{"compound": "Ge₃Sn", "space_group": "P3m1, no. 156", "method": "MACE-MPA-0 (machine-learned potential)", "atomic volume [A^3/atom]": 26.2}
{"compound": "MgSnN₂", "space_group": "P3m1, no. 156", "method": "SevenNet-l3i5 (machine-learned potential)", "atomic volume [A^3/atom]": 14.5}
{"compound": "In3AlSb4", "space_group": "P3m1", "method": "MACE-MPA-0 (machine-learned potential)", "atomic volume [A^3/atom]": 34.5}
{"compound": "FeCoNi", "space_group": "P2/m, no. 10", "system": "ε_[001] = -1.6%, uniaxial", "method": "WC", "calculated band gap [eV]": 0.00}